NdCo9Ga4 in I4/mcm by r2SCAN (remark: 4f moments left out; the magnetic order is undecided) → magnetic moment 0.98 μB/atom
Y3Ni2Ga9 in Immm by r2SCAN → density 6.91 g/cm³, energy above competing phases 30 meV/atom, cohesive energy 3.99 eV/atom, states at Fermi level 0.30 per eV per atom
LiSnN in P63mc by r2SCAN+rVV10 → theoretical band gap 1.17 eV
SrNH in Pnma, no. 62 by r2SCAN → theoretical band gap 2.40 eV
ErWC2 in Pnma by r2SCAN → density 12.25 g/cm³, energy above competing phases -5 meV/atom, states at Fermi level 0.28 per eV per atom
Nd5Bi4Te in I4/m by r2SCAN+rVV10 → formation energy -1.33 eV/atom
Ba7CaBi16O48 in P-31m by r2SCAN → volume 17.2 Å³/atom
Ag3AuTe2(110) slab in I4132 by r2SCAN+rVV10 (remark: may be polar) → surface energy 0.53 J/m2
HfZrRu2 in Fm-3m by r2SCAN → mean linear thermal expansion at 300 K in the full quasi-harmonic approximation by r2SCAN 6.4 10⁻⁶/K, share of the positive part of the expansion at 300 K that modes with a negative Grüneisen parameter cancel, by r2SCAN 0.00 %
Ba$_3$CaO$_4$ in Amm2, no. 38 by HSE06 → theoretical least direct gap 3.75 eV
monoclinic Nb$_6$C$_5$, H$_{\mathrm{i}}$ defect by r2SCAN (remark: in a cell of 11 atoms) → binding energy of one added H atom 0.06 eV, volume that one added H atom takes up 0.1 Å³
CaMg$_2$Pt in Cmcm, no. 63, (041) face by r2SCAN → surface energy 0.82 J/m2
MgCd$_2$Te$_3$ in Cc, no. 9 by r2SCAN+rVV10 → density 5.11 g/cm³, energy above competing phases 1 meV/atom, cohesive energy 2.67 eV/atom
LaGd7Mo12O48 in Cm by r2SCAN (remark: the magnetic order is undecided) → magnetic moment 0.10 μB/atom
SrMg2As2 in P-3m1, (10-11) surface by r2SCAN+rVV10 → ionization potential 3.96 eV
MgPt$_5$P in P4/mmm, no. 123 by r2SCAN → density 16.09 g/cm³, energy above competing phases -76 meV/atom, cohesive energy 5.43 eV/atom, states at Fermi level 0.39 per eV per atom